Computed values

compound; system; theory; remark; ⁷¹Ga quadrupolar coupling constant C_Q [MHz]
non-crystalline In–Ga–Zn oxide with [In]:[Ga]:[Zn] = 10:1:1; "Ga atom (bonded to 5 O; 2.48 Å from the defect) at interstitial H (charge -1; as a hydroxyl; nearest metals Ga at 2.5 Å, In at 2.7 Å, In at 2.9 Å, In at 2.9 Å and In at 2.9 Å)"; LAK on r²SCAN geometries; "such values missed their lab check; a learned potential made the glass; metals trap two of the electrons, and in HSE06 such forms are almost never as stable as charge +1; the sign means little, as η is near 1"; -14.0